Crystal & Symmetry & Case & Functional & Remark & Result \\
\hline
orthorhombic BeHg3Se2Te2 & Cmm2, no. 35 & - & r2SCAN & - & cell volume per atom 28.9 Å3/atom \\
rhombohedral SrMgO2 & R-3m, no. 166 & - & PBEsol & - & lowest optical-branch frequency at the BZ center (negative for an imaginary mode) 153.3 cm^-1 \\
cubic CaHe2TiF6 & Fm-3m, no. 225 & - & PBEsol & - & Poisson's ratio νH in the Hill approximation 0.317; speed of sound (longitudinal, polycrystalline) 6.196 km/s; shear sound speed (polycrystalline) 3.207 km/s; Debye temperature from elastic constants 443.4 K \\
cubic MgTiAuCu & F-43m, no. 216 & - & PBEsol & - & cell volume per atom 15.5 Å3/atom \\
InScO3 & P63/mmc & on the lattice of InGaO3 & PET-OMAD-S (machine-learned potential) & - & arithmetic mean of the Voigt and Reuss shear moduli 64.47 GPa; polycrystalline Young's modulus (Hill) 177.7 GPa; elastic stiffness c11 354.1 GPa; elastic stiffness c12 258.7 GPa; elastic stiffness c13 156.0 GPa; elastic stiffness c33 351.9 GPa \\
PtN2O2 & R-3m & +1.5% biaxial strain in the (0001) plane & rev-vdW-DF2 & - & cell volume per atom 14.0 Å3/atom \\
SrGaAlS4 & P4/nbm & - & PBEsol & - & heat of formation -1.34 eV/atom \\
orthorhombic TaNb2Hg6In3 & Cmmm, no. 65 & - & HSE06 & - & calculated energy band gap 0.00 eV \\
CuAg2C3N3S3 & Cm & +1.2% biaxial strain in the (001) plane & LDA & - & energy relative to the unstrained structure 0.938 meV/atom; avg. in-plane stress (+ = tension) 0.656 GPa \\
trigonal CaInP & P3m1, no. 156 & - & PET-OMAD-S (machine-learned potential) & - & arithmetic mean of the Voigt and Reuss shear moduli 22.07 GPa; polycrystalline Young's modulus (Hill) 55.74 GPa; elastic stiffness c11 93.93 GPa; elastic stiffness c12 24.53 GPa; elastic stiffness c13 23.56 GPa; elastic stiffness c33 44.18 GPa \\
tetragonal KSrTi2O6 & P4/mmm, no. 123 & - & WC & - & cell volume per atom 11.9 Å3/atom \\
wurtzite-derived Zn3MoN4 & - & -3% biaxial strain in the (001) plane & PBEsol & without LO-TO splitting & highest Γ-point phonon frequency 855 cm^-1 \\
rhombohedral BSiPN4 & R3, no. 146 & - & PET-MAD-S 1.6+D3(BJ) (machine-learned potential) & - & bulk modulus K 212 GPa \\
tetragonal Mn2FeIn & P4/mmm, no. 123 & - & AM05 & - & calculated energy band gap 0.00 eV \\
RbH & P63/mmc & - & PBEsol & - & static dielectric constant κ 7.4 \\
rhombohedral ordered Sc0.4In0.4Ga0.2N & R-3m, no. 166 & - & TASK & - & calculated min. direct gap 2.709 eV \\
tetragonal RuCoNiAl3 & P4mm, no. 99 & +2% biaxial strain in the (110) plane & HSE03 & - & electronic density of states near the Fermi level (within about 0.2 eV) 0.227 states/eV per atom; energy relative to the unstrained structure 11.96 meV/atom; avg. in-plane stress (+ = tension) 7.542 GPa \\
In5GaAsPSb4 & Cm & -0.5% uniaxial strain along [100] & PBEsol & - & lowest optical-branch frequency at the BZ center (negative for an imaginary mode) 30.36 cm^-1 \\
hexagonal PbGe & P63mc, no. 186 & - & r2SCAN & metallic, and in good metals electrons carry most of the heat; the lattice part leaves out scattering by electrons, so may be too high & lowest optical-branch frequency at the BZ center (negative for an imaginary mode) 24.05 cm^-1; average lattice thermal conductivity at room temperature 15.06 W/(m·K); κph(300 K) perpendicular to the c axis 14.89 W/(m·K); lattice thermal conductivity (κxx + κyy + κzz)/3 at room temperature with one isotope per element 15.57 W/(m·K) \\
cubic NbCoCuAl & F-43m, no. 216 & - & r2SCAN & - & Poisson's ratio νH in the Hill approximation 0.360; speed of sound (longitudinal, polycrystalline) 6.007 km/s; shear sound speed (polycrystalline) 2.809 km/s; Debye temperature from elastic constants 397.6 K \\
orthorhombic YSc3InN5 & Imm2, no. 44 & - & r2SCAN & - & cell volume per atom 12.3 Å3/atom \\
tetragonal HfPt2Au & I4/mmm, no. 139 & - & PBEsol & - & cell volume per atom 16.4 Å3/atom \\
tetragonal oxygen difluoride & I41/amd, no. 141 & at 2 GPa & PBEsol+D3 & - & lowest optical-branch frequency at the BZ center (negative for an imaginary mode) 28.32 cm^-1 \\
hexagonal Ta4ZnGeC2 & P-6m2, no. 187 & on the lattice of V4ZnGeC2 & r2SCAN & - & electron-phonon resistivity at 300 K 33.4 μΩ cm \\
trigonal CsTlZrF6 & P312, no. 149 & - & r2SCAN & - & arithmetic mean of the Voigt and Reuss shear moduli 4.62 GPa; polycrystalline Young's modulus (Hill) 12.59 GPa; Poisson's ratio νH in the Hill approximation 0.364; speed of sound (longitudinal, polycrystalline) 2.261 km/s; shear sound speed (polycrystalline) 1.047 km/s \\
trigonal Sn3Pb3Si2 & P3m1, no. 156 & -0.5% biaxial strain in the (0001) plane & PET-OMat-S (machine-learned potential) & - & lowest optical-branch frequency at the BZ center (negative for an imaginary mode) 13.56 cm^-1 \\
monoclinic Bi2SbAsSe2Te4 & Pm, no. 6 & - & HSE06+D3(BJ) & - & electron band mass 0.16 m_0 \\
trigonal Al3P2Sb & P3m1, no. 156 & -2.4% uniaxial strain along [11-20], other dimensions held & r2SCAN & - & calculated energy band gap 0.20 eV \\
tetragonal PdAuAg & I4mm, no. 107 & - & PBEsol & without LO-TO splitting & highest Γ-point phonon frequency 184 cm^-1 \\
trigonal SrRh2As2 & P3221, no. 154 & - & PET-MAD-S 1.6 (machine-learned potential) & - & elastic stiffness c44 41.76 GPa; Poisson's ratio νH in the Hill approximation 0.354; speed of sound (longitudinal, polycrystalline) 4.469 km/s; shear sound speed (polycrystalline) 2.125 km/s; Debye temperature from elastic constants 259.4 K \\
monoclinic K2HgBr3Cl & Cm, no. 8 & - & r2SCAN & - & mass per unit volume 3.986 g cm⁻³; mean nearest-neighbor separation 2.870 Å; lattice parameter a 14.93 Å; b 4.356 Å; c 8.247 Å; lattice parameter β (conventional cell) 120.7 deg \\
Heusler TiPd2In & - & - & LAK & - & heat of formation -0.51 eV/atom \\